{"compound": "OH-terminated amorphous SiO2 (4.1 OH nm⁻²)", "system": "reaction O-[C3H9Si]* + HfCp(OMe)3 → O-Hf(C5H5)(OMe)2* + [C3H9Si]OMe (HfCp(OMe)3 = (cyclopentadienyl)trimethoxohafnium) at a full inhibitor layer of (dimethylamino)trimethylsilane (bound by SiMe3(NMe2) + H* → SiC3H9* + C2H7N; 2.8 per nm²), 1.45 nm² supercell, gas pressure 10 Pa", "method": "transition-state theory on optB88-vdW//r2SCAN+rVV10", "remark": "not checked against measurements; one patch of a glass that a learned potential made; the slab has a lower form; with estimated vibrations", "log10 of the net rate per site in s⁻¹ at 150 °C, ignoring competing reactions": -16.2, "log10 of the net rate per site in s⁻¹ at 250 °C, ignoring competing reactions": -14.5, "log10 of the net rate per site in s⁻¹ at 350 °C, ignoring competing reactions": -13.3}